- Cd2 Li1 Yb3 in P-3m1: DFT (r2SCAN) electrons per atom (filled shells, Yb 5d) 2.0, band centre from the Fermi level (filled shells, Yb 5d) -1.69 eV, electrons per atom (filled shells, Yb 4f) 13.8, band centre from the Fermi level (filled shells, Yb 4f) -0.35 eV, electrons per atom (filled shells, Cd 4d) 9.9, band centre from the Fermi level (filled shells, Cd 4d) -8.94 eV
- Ba1 Ca2 in Fd-3m: DFT (r2SCAN) states at the Fermi level 0.95 per eV per atom
- Np2SnCl8 in C2/m: r2SCAN+rVV10 electron mass within layers 6.1 m_e, electron density of states mass 5.3 m_e, effective density of conduction states at 300 K 3.1e+20 per cm³, distance to the next conduction band of its spin 0.01 eV, distance to the conduction bottom of the other spin 0.32 eV, hole mass 8.8 m_e
- HfNb2Pd in P4mm: DFT (r2SCAN) absorption of a small sphere in water (400 to 700 nm) 13 μm²/μm³, absorption of a small sphere in water (700 to 1350 nm) 3.6 μm²/μm³